Si-O bond cleavage of the [SiF3-OAl(OH)3]⁻ cluster (model of Al silicate) by HF2⁻ (aq), 3 further explicit waters, etchant at 1 mol/L, associative path by ωB97M-V/SMD//B3LYP-D4 (remark: this method missed its lab check; continuum solvation is poor at so high a charge; includes the metal's uptake of water; the metal may hold too few waters; forms with a further bridge, which can be much lower, were left out) -> electronic energy of the third intermediate relative to the separated reactants (adduct) -82.0 kJ/mol, electronic energy of the fourth transition state relative to the separated reactants (Si-O breaks) -56.1 kJ/mol, electronic energy of the product complex relative to the separated reactants -108.0 kJ/mol
Si–N bond rupture upon HF attack on the silicon nitride model compound Si(NH2)2(OH)-NHSiH3 in aqueous media, 2 further explicit waters, etchant at 1 mol/L, associative path by ωB97M-V/SMD//B3LYP-D4 (remark: this method missed its lab check) -> electronic energy of the third intermediate relative to the separated reactants (adduct) -118.1 kJ/mol, electronic energy of the fourth transition state relative to the separated reactants (Si-F forms) -75.8 kJ/mol, electronic energy of the fourth intermediate relative to the separated reactants (adduct) -138.9 kJ/mol, electronic energy of the fifth transition state relative to the separated reactants (H transfer) -94.2 kJ/mol, electronic energy of the fifth intermediate relative to the separated reactants (adduct) -94.7 kJ/mol, electronic energy of the sixth transition state relative to the separated reactants (H transfer) -88.2 kJ/mol
HO2⁻ cleavage of the Si–N bond in Si(NH2)F2–NHSiH3 (Si3N4 cluster model) in aqueous solution, without O–O bond scission, 3 further explicit waters, etchant at 1 mol/L, associative path by ωB97M-V/SMD//B3LYP-D4 (remark: this method missed its lab check) -> electronic energy of the third intermediate relative to the separated reactants (adduct) -125.2 kJ/mol, electronic energy of the fourth transition state relative to the separated reactants (H transfer) -93.9 kJ/mol, electronic energy of the fourth intermediate relative to the separated reactants (adduct) -121.5 kJ/mol, electronic energy of the fifth transition state relative to the separated reactants (Si-N breaks) -86.8 kJ/mol, electronic energy of the product complex relative to the separated reactants -121.4 kJ/mol